Relaxed structures from a DFT study of S on Ge's site at the 90° Shockley partial in Ge (Fd-3m)

They can include metastable forms and reference structures, such as a clean host or a free molecule. Learned potentials proposed many of the starting structures, and made any amorphous part.

The defect in the dipole's cell (Ge575S, charge +1), relaxed in r2SCAN:
576
Lattice="19.6782 -19.7375 0.0104 21.9969 19.7375 -0.0297 0 0 16.0607" pbc="T T T"
Ge 20.5 -16.857 0.011
Ge 22.783 -16.018 0.013
Ge 22.691 -13.557 0.009
Ge 18.038 -12.749 0.008
Ge 24.97 -12.69 0.008
Ge 11.002 -10.319 0.01
Ge 18.014 -10.28 0.008
Ge 24.947 -10.246 0.006
Ge 20.337 -9.455 0.007
Ge 20.373 -6.991 0.011
Ge 27.273 -6.988 0.002
Ge 15.729 -6.169 0.003
Ge 22.698 -6.163 0.009
Ge 29.58 -6.198 0.022
Ge 8.618 -6.148 0.007
Ge 29.637 -3.757 0.046
Ge 15.835 -3.697 0.006
Ge 22.806 -3.702 0.015
Ge 3.84 -2.877 0.018
Ge 18.207 -2.885 0.008
Ge 25.133 -2.869 0.015
Ge 18.521 -0.43 0.016
Ge 25.401 -0.415 0.005
Ge 1.137 0.413 0.025
Ge 20.855 0.415 0.002
Ge 28.13 2.848 0.011
Ge 35.497 2.765 -0.015
Ge 7.671 2.921 -0.004
Ge 21.145 2.869 0.009
Ge 14.355 3.019 0.02
Ge 30.552 3.578 0.04
Ge 23.487 3.705 0.012
Ge 16.658 3.762 0.007
Ge 30.626 6.082 0.012
Ge 16.722 6.199 0.006
Ge 23.606 6.167 0.005
Ge 32.98 6.905 -0.017
Ge 19.027 7.002 0.001
Ge 25.945 6.981 0.009
Ge 25.982 9.449 -0.001
Ge 12.16 9.468 -0.016
Ge 19.053 9.451 -0.001
Ge 14.46 10.264 0.01
Ge 21.356 10.279 -0.008
Ge 28.317 10.259 0.006
Ge 14.44 12.7 0.031
Ge 21.324 12.737 -0.014
Ge 28.295 12.738 -0.008
Ge 16.738 13.491 -0.018
Ge 23.629 13.564 -0.014
Ge 23.534 16.026 -0.019
Ge 18.915 16.828 -0.022
Ge 31.946 -3.021 0.103
Ge 3.501 -0.412 0.08
Ge 7.953 0.451 0.072
Ge 13.926 0.64 0.28
Ge 32.453 -0.658 0.453
Ge 11.605 0.649 1.309
Ge 34.81 -0.595 1.639
Ge 11.04 3.002 1.844
Ge 12.201 -6.092 1.942
Ge 12.238 -3.584 1.876
Ge 8.715 7.073 1.94
Ge 17.028 -16.86 2.006
Ge 19.327 -16.02 2.016
Ge 19.225 -13.561 2.013
Ge 26.122 -13.521 2
Ge 14.494 -12.81 2.011
Ge 21.529 -12.734 2.014
Ge 14.496 -10.312 2.007
Ge 21.498 -10.274 2.012
Ge 28.379 -10.241 1.985
Ge 16.835 -9.473 2.018
Ge 30.694 -9.489 2.003
Ge 9.839 -9.449 2.021
Ge 23.802 -9.438 2.015
Ge 30.694 -7.069 2.012
Ge 16.874 -6.991 2.023
Ge 23.835 -6.984 2.016
Ge 9.848 -6.936 2.009
Ge 19.218 -6.175 2.021
Ge 26.145 -6.165 2.009
Ge 5.044 -3.689 2.032
Ge 19.328 -3.706 2.029
Ge 26.243 -3.711 2.016
Ge 35.234 -2.989 1.972
Ge 21.675 -2.876 2.022
Ge 28.552 -2.9 2.046
Ge 7.365 -2.827 2.042
Ge 14.681 -2.821 1.992
Ge 21.928 -0.417 2.028
Ge 28.777 -0.436 2.007
Ge 17.492 0.418 2.048
Ge 24.274 0.424 2.008
Ge 39.381 0.417 1.97
Ge 4.263 2.889 2.014
Ge 17.715 2.877 2.02
Ge 24.626 2.874 2.022
Ge 34.158 3.507 1.982
Ge 20.035 3.701 2.019
Ge 27.007 3.681 2.035
Ge 6.508 3.772 1.981
Ge 13.269 3.899 2
Ge 34.15 6.03 1.984
Ge 20.145 6.16 2.011
Ge 27.11 6.151 2.018
Ge 13.296 6.306 2.011
Ge 29.478 6.92 2.039
Ge 15.607 7.035 2.01
Ge 22.464 6.994 2.011
Ge 29.506 9.424 2.012
Ge 15.614 9.464 2.014
Ge 22.503 9.457 2.005
Ge 17.912 10.27 2.008
Ge 24.824 10.282 2.004
Ge 17.878 12.712 2.002
Ge 24.802 12.749 1.998
Ge 20.164 13.552 1.994
Ge 27.124 13.578 2.001
Ge 20.069 16.004 1.982
Ge 22.347 16.846 1.987
Ge 22.028 19.31 1.996
Ge 32.983 -6.272 2.081
Ge 32.977 -3.849 2.128
Ge 15.178 -0.387 2.091
Ge 4.675 0.436 2.086
Ge 31.695 2.73 2.083
Ge 7.089 -0.355 2.197
Ge 31.113 0.304 2.312
Ge 11.743 -0.359 3.612
Ge 35.776 0.349 3.776
Ge 11.137 -2.769 3.912
Ge 38.192 -0.439 3.915
Ge 9.885 3.857 3.865
Ge 9.87 6.282 3.925
Ge 20.504 -16.85 4.025
Ge 22.786 -16.011 4.029
Ge 15.721 -13.589 4.014
Ge 22.684 -13.558 4.023
Ge 18.041 -12.755 4.02
Ge 24.973 -12.727 4.018
Ge 11.006 -10.315 4.023
Ge 18.018 -10.287 4.021
Ge 24.936 -10.281 4.018
Ge 20.34 -9.463 4.021
Ge 27.23 -9.463 4.001
Ge 13.334 -9.439 4.006
Ge 20.377 -6.999 4.023
Ge 27.236 -7.035 4.014
Ge 13.352 -6.933 3.986
Ge 29.546 -6.301 4.012
Ge 22.697 -6.166 4.022
Ge 8.689 -6.062 4.029
Ge 15.714 -6.137 4.029
Ge 29.576 -3.896 4.026
Ge 36.341 -3.76 4.011
Ge 15.79 -3.655 4.04
Ge 22.806 -3.707 4.024
Ge 8.678 -3.538 4.023
Ge 3.813 -2.885 4.028
Ge 18.183 -2.869 4.039
Ge 25.127 -2.88 4.02
Ge 3.482 -0.42 4.035
Ge 25.349 -0.422 4.018
Ge 1.156 0.425 4.007
Ge 27.665 0.384 3.996
Ge 28.154 2.817 4.05
Ge 35.481 2.814 3.966
Ge 14.289 2.909 3.986
Ge 21.151 2.872 4.03
Ge 7.619 3.02 4.016
Ge 16.601 3.708 4.021
Ge 23.494 3.707 4.027
Ge 37.802 3.679 3.979
Ge 16.697 6.163 4.018
Ge 23.615 6.174 4.019
Ge 32.996 6.912 4.003
Ge 19.008 6.977 4.016
Ge 25.956 6.995 4.019
Ge 12.159 7.074 4.016
Ge 19.042 9.428 4.01
Ge 12.155 9.493 4.021
Ge 26.001 9.471 4.012
Ge 14.471 10.243 4.03
Ge 21.344 10.269 4.011
Ge 28.344 10.291 4.013
Ge 21.315 12.728 4.002
Ge 28.345 12.789 4.004
Ge 16.728 13.529 4.007
Ge 23.618 13.555 4.002
Ge 23.517 16.013 3.994
Ge 18.914 16.847 3.981
Ge 31.811 -3.011 4.145
Ge 18.487 -0.413 4.106
Ge 14.037 0.445 4.071
Ge 20.85 0.417 4.068
Ge 30.603 3.557 4.124
Ge 30.642 6.066 4.069
Ge 14.46 12.664 4.051
Ge 8.051 0.631 4.301
Ge 31.255 -0.655 4.65
Ge 10.361 0.641 5.344
Ge 28.954 -0.634 5.783
Ge 34.936 -0.449 5.908
Ge 39.356 0.408 5.931
Ge 10.919 2.985 5.874
Ge 17.011 -16.867 6.024
Ge 19.315 -16.031 6.033
Ge 19.217 -13.569 6.033
Ge 26.118 -13.507 6.041
Ge 14.55 -12.748 6.024
Ge 21.523 -12.744 6.033
Ge 14.526 -10.269 6.013
Ge 21.49 -10.284 6.032
Ge 28.384 -10.254 6.004
Ge 9.841 -9.453 6.034
Ge 16.858 -9.452 6.027
Ge 23.794 -9.456 6.025
Ge 30.686 -9.457 6.037
Ge 16.892 -6.981 6.026
Ge 23.819 -7.006 6.031
Ge 30.687 -7.036 6.041
Ge 9.848 -6.946 6.033
Ge 19.234 -6.17 6.03
Ge 26.126 -6.199 6.022
Ge 12.196 -6.098 6.011
Ge 26.193 -3.76 6.03
Ge 5.025 -3.706 6.024
Ge 19.346 -3.707 6.033
Ge 12.226 -3.594 5.988
Ge 28.497 -3.012 6.011
Ge 21.694 -2.875 6.034
Ge 35.187 -2.921 6.002
Ge 7.328 -2.822 6.019
Ge 24.325 0.424 6.048
Ge 4.264 2.902 6.028
Ge 17.696 2.871 6.035
Ge 24.631 2.878 6.036
Ge 13.228 3.746 6.003
Ge 20.025 3.694 6.031
Ge 27.003 3.689 6.033
Ge 34.314 3.659 6.014
Ge 6.516 3.795 6.045
Ge 34.228 6.134 6.008
Ge 13.263 6.194 6.012
Ge 20.14 6.156 6.025
Ge 27.108 6.158 6.029
Ge 29.468 6.948 6.047
Ge 15.574 6.986 6.026
Ge 22.46 6.987 6.023
Ge 8.729 7.05 5.96
Ge 15.599 9.425 6.034
Ge 29.502 9.442 6.027
Ge 22.501 9.45 6.017
Ge 17.9 10.247 6.013
Ge 24.821 10.274 6.017
Ge 17.879 12.692 5.999
Ge 24.796 12.74 6.008
Ge 20.159 13.555 6.005
Ge 27.115 13.565 6.007
Ge 20.071 16.015 5.994
Ge 22.353 16.853 5.999
Ge 22.044 19.32 5.976
Ge 32.991 -6.276 6.063
Ge 32.973 -3.857 6.094
Ge 14.637 -2.819 6.074
Ge 6.808 -0.383 6.13
Ge 21.99 -0.421 6.056
Ge 4.505 0.434 6.068
Ge 17.316 0.425 6.114
Ge 31.991 2.794 6.112
Ge 14.892 -0.35 6.214
Ge 32.652 0.386 6.334
Ge 10.231 -0.39 7.622
Ge 10.858 -2.804 7.918
Ge 27.974 0.353 7.898
Ge 36.049 0.372 7.912
Ge 9.887 3.846 7.915
Ge 20.496 -16.855 8.045
Ge 22.78 -16.018 8.045
Ge 15.73 -13.571 8.039
Ge 22.689 -13.557 8.042
Ge 18.048 -12.742 8.044
Ge 24.97 -12.69 8.04
Ge 11.009 -10.306 8.045
Ge 18.019 -10.272 8.041
Ge 24.946 -10.246 8.038
Ge 13.346 -9.463 8.024
Ge 20.342 -9.452 8.041
Ge 27.249 -9.427 8.013
Ge 13.38 -6.973 8.003
Ge 20.378 -6.987 8.044
Ge 27.274 -6.986 8.029
Ge 15.735 -6.164 8.036
Ge 22.704 -6.161 8.041
Ge 29.583 -6.19 8.047
Ge 8.619 -6.148 8.038
Ge 36.348 -3.799 7.98
Ge 8.536 -3.67 8.029
Ge 15.84 -3.693 8.04
Ge 22.813 -3.698 8.046
Ge 29.63 -3.746 8.049
Ge 3.839 -2.875 8.047
Ge 18.214 -2.881 8.042
Ge 25.146 -2.872 8.037
Ge 25.54 -0.428 7.991
Ge 38.354 -0.436 7.977
Ge 20.873 0.413 8.047
Ge 28.207 2.821 8.001
Ge 35.522 2.808 8.021
Ge 7.67 2.922 8.027
Ge 21.148 2.869 8.04
Ge 23.49 3.703 8.038
Ge 37.824 3.699 8.021
Ge 16.654 3.763 8.039
Ge 30.654 6.076 8.041
Ge 16.719 6.199 8.036
Ge 23.606 6.166 8.033
Ge 9.862 6.27 7.97
Ge 33.001 6.923 8.017
Ge 12.16 7.048 8.015
Ge 19.024 7.003 8.029
Ge 25.945 6.98 8.032
Ge 25.983 9.45 8.027
Ge 12.157 9.473 8.023
Ge 19.052 9.451 8.024
Ge 14.466 10.246 8.042
Ge 21.354 10.283 8.022
Ge 28.315 10.266 8.029
Ge 21.324 12.741 8.014
Ge 28.295 12.743 8.019
Ge 16.737 13.503 8
Ge 23.628 13.568 8.016
Ge 23.533 16.029 8.011
Ge 18.917 16.833 7.998
Ge 31.945 -3.004 8.129
Ge 3.497 -0.411 8.111
Ge 18.533 -0.428 8.056
Ge 1.13 0.415 8.059
Ge 7.953 0.452 8.103
Ge 14.352 3.019 8.051
Ge 30.627 3.563 8.06
Ge 14.452 12.675 8.057
Ge 13.921 0.641 8.312
Ge 32.556 -0.666 8.577
Ge 11.602 0.649 9.341
Ge 34.82 -0.627 9.762
Ge 12.238 -3.583 9.908
Ge 11.038 3.002 9.875
Ge 26.123 -13.518 10.033
Ge 14.501 -12.808 10.049
Ge 21.53 -12.733 10.048
Ge 14.5 -10.309 10.041
Ge 21.501 -10.273 10.046
Ge 28.378 -10.234 10.019
Ge 30.689 -9.472 10.042
Ge 23.806 -9.435 10.047
Ge 23.841 -6.982 10.049
Ge 9.848 -6.933 10.042
Ge 26.152 -6.161 10.04
Ge 12.201 -6.09 9.975
Ge 26.241 -3.709 10.049
Ge 35.271 -3.017 10.012
Ge 14.681 -2.82 10.023
Ge 24.388 0.409 10.017
Ge 39.361 0.408 10.022
Ge 4.263 2.891 10.045
Ge 24.649 2.867 10.033
Ge 34.194 3.509 10.037
Ge 20.034 3.704 10.046
Ge 27.03 3.66 10.019
Ge 6.508 3.774 10.013
Ge 13.267 3.899 10.031
Ge 34.157 6.036 10.022
Ge 27.119 6.14 10.027
Ge 20.144 6.162 10.039
Ge 13.296 6.305 10.043
Ge 29.476 6.942 10.043
Ge 15.608 7.03 10.044
Ge 22.462 6.995 10.037
Ge 8.715 7.078 9.973
Ge 29.504 9.439 10.031
Ge 15.617 9.457 10.047
Ge 22.502 9.458 10.033
Ge 17.912 10.269 10.03
Ge 24.823 10.283 10.031
Ge 17.881 12.711 10.019
Ge 24.801 12.75 10.027
Ge 20.164 13.554 10.022
Ge 27.122 13.58 10.029
Ge 20.067 16.006 10.01
Ge 22.344 16.848 10.016
Ge 22.015 19.31 10.029
Ge 17.031 -16.867 10.053
Ge 19.328 -16.022 10.055
Ge 19.225 -13.562 10.05
Ge 16.838 -9.47 10.052
Ge 9.841 -9.444 10.053
Ge 16.878 -6.988 10.056
Ge 30.688 -7.045 10.051
Ge 32.994 -6.308 10.104
Ge 19.224 -6.172 10.054
Ge 33.024 -3.891 10.106
Ge 5.041 -3.688 10.061
Ge 19.338 -3.702 10.062
Ge 21.692 -2.873 10.055
Ge 28.556 -2.91 10.06
Ge 7.363 -2.827 10.073
Ge 28.815 -0.464 10.059
Ge 15.176 -0.387 10.121
Ge 21.999 -0.419 10.05
Ge 4.674 0.437 10.117
Ge 17.489 0.421 10.077
Ge 31.733 2.754 10.145
Ge 17.714 2.879 10.05
Ge 7.088 -0.355 10.227
Ge 31.137 0.312 10.258
Ge 11.741 -0.359 11.642
Ge 11.135 -2.769 11.942
Ge 9.885 3.857 11.896
Ge 13.331 -9.442 12.039
Ge 27.25 -9.426 12.035
Ge 13.352 -6.934 12.017
Ge 36.365 -3.802 12.05
Ge 38.152 -0.449 11.97
Ge 35.713 0.262 11.957
Ge 1.155 0.424 12.036
Ge 35.469 2.74 12.02
Ge 14.29 2.908 12.015
Ge 7.619 3.019 12.047
Ge 23.504 3.702 12.04
Ge 37.782 3.653 12.024
Ge 23.617 6.17 12.04
Ge 9.87 6.282 11.955
Ge 32.99 6.908 12.036
Ge 19.008 6.98 12.045
Ge 25.959 6.987 12.034
Ge 12.158 7.074 12.047
Ge 19.042 9.432 12.038
Ge 26.002 9.465 12.033
Ge 21.344 10.268 12.04
Ge 28.341 10.295 12.038
Ge 21.314 12.727 12.032
Ge 28.342 12.791 12.032
Ge 16.74 13.503 12.034
Ge 23.617 13.554 12.032
Ge 23.512 16.012 12.024
Ge 18.921 16.843 12.016
Ge 20.511 -16.849 12.059
Ge 22.792 -16.005 12.062
Ge 15.709 -13.613 12.053
Ge 22.693 -13.549 12.055
Ge 18.031 -12.765 12.056
Ge 24.982 -12.711 12.05
Ge 11.006 -10.317 12.057
Ge 18.015 -10.294 12.054
Ge 24.953 -10.258 12.05
Ge 20.339 -9.463 12.053
Ge 20.382 -6.998 12.056
Ge 27.269 -6.985 12.051
Ge 22.705 -6.16 12.056
Ge 29.582 -6.21 12.06
Ge 8.687 -6.06 12.059
Ge 15.713 -6.139 12.06
Ge 29.603 -3.766 12.08
Ge 15.791 -3.655 12.07
Ge 22.823 -3.7 12.06
Ge 8.676 -3.537 12.053
Ge 31.913 -3.04 12.132
Ge 3.81 -2.887 12.058
Ge 18.185 -2.868 12.066
Ge 25.152 -2.866 12.061
Ge 3.481 -0.422 12.064
Ge 18.498 -0.413 12.123
Ge 25.436 -0.413 12.07
Ge 14.034 0.445 12.099
Ge 20.868 0.415 12.073
Ge 27.788 0.41 12.085
Ge 21.159 2.871 12.051
Ge 28.14 2.857 12.066
Ge 30.543 3.633 12.114
Ge 16.602 3.709 12.052
Ge 30.626 6.117 12.074
Ge 16.698 6.163 12.051
Ge 12.155 9.494 12.052
Ge 14.473 10.235 12.062
Ge 14.467 12.655 12.086
S 32.114 -0.666 12.225
Ge 8.052 0.631 12.331
Ge 10.361 0.64 13.374
Ge 10.92 2.984 13.903
Ge 14.5 -10.311 14.043
Ge 28.387 -10.248 14.034
Ge 12.194 -6.099 14.04
Ge 12.224 -3.594 14.017
Ge 35.281 -2.905 14.043
Ge 7.326 -2.823 14.049
Ge 34.644 -0.523 14.049
Ge 39.356 0.39 13.963
Ge 34.206 3.511 14.042
Ge 13.23 3.744 14.032
Ge 34.163 6.032 14.039
Ge 13.266 6.191 14.039
Ge 22.465 6.984 14.05
Ge 8.731 7.054 13.989
Ge 22.502 9.447 14.046
Ge 17.903 10.242 14.047
Ge 24.823 10.268 14.044
Ge 17.881 12.684 14.038
Ge 24.796 12.735 14.037
Ge 20.16 13.551 14.038
Ge 27.115 13.561 14.039
Ge 20.069 16.009 14.03
Ge 22.351 16.85 14.033
Ge 22.045 19.317 14.007
Ge 17.012 -16.882 14.057
Ge 19.314 -16.034 14.064
Ge 19.219 -13.571 14.064
Ge 26.121 -13.504 14.071
Ge 14.5 -12.807 14.055
Ge 21.526 -12.738 14.063
Ge 21.498 -10.275 14.062
Ge 9.836 -9.454 14.064
Ge 16.838 -9.476 14.056
Ge 23.806 -9.437 14.057
Ge 30.687 -9.449 14.063
Ge 16.881 -6.999 14.055
Ge 23.841 -6.98 14.063
Ge 30.689 -7.025 14.075
Ge 9.846 -6.946 14.063
Ge 32.987 -6.257 14.08
Ge 19.225 -6.179 14.059
Ge 26.153 -6.152 14.061
Ge 33.055 -3.829 14.144
Ge 5.024 -3.71 14.055
Ge 19.342 -3.713 14.061
Ge 26.248 -3.699 14.074
Ge 21.69 -2.877 14.062
Ge 28.569 -2.895 14.099
Ge 14.635 -2.82 14.102
Ge 28.927 -0.458 14.091
Ge 21.98 -0.421 14.07
Ge 4.506 0.433 14.096
Ge 17.318 0.425 14.133
Ge 24.31 0.428 14.06
Ge 31.77 2.752 14.087
Ge 4.268 2.902 14.058
Ge 17.701 2.871 14.063
Ge 24.619 2.882 14.062
Ge 20.031 3.694 14.055
Ge 26.984 3.701 14.067
Ge 6.519 3.796 14.075
Ge 20.143 6.157 14.053
Ge 27.099 6.167 14.056
Ge 15.574 6.987 14.059
Ge 29.456 6.961 14.073
Ge 15.599 9.428 14.07
Ge 29.495 9.449 14.055
Ge 6.808 -0.384 14.159
Ge 14.893 -0.35 14.238
Ge 31.353 0.288 14.381
Ge 10.232 -0.39 15.653
Ge 36.045 0.35 15.849
Ge 10.858 -2.805 15.948
Ge 9.888 3.845 15.944
Ge 27.249 -9.429 16.042
Ge 13.376 -6.98 16.03
Ge 36.351 -3.822 16.033
Ge 38.347 -0.444 16.008
Ge 27.749 0.405 16.044
Ge 37.796 3.685 16.036
Ge 9.864 6.269 15.998
Ge 12.162 7.044 16.039
Ge 15.718 -13.586 16.065
Ge 13.337 -9.473 16.051
Ge 8.535 -3.67 16.058
